Simulation summary

With PBE0-D3(BJ)//ωB97X-D3(BJ), we obtain for the product complex of the gas-phase silylation Al(CH3)2Cl + SiH4 → Al(SiH3)(CH3)2 + HCl (singlet) (remark: not checked against measurements) a ΔH_298 with respect to the isolated reactants of 131.2 kJ/mol.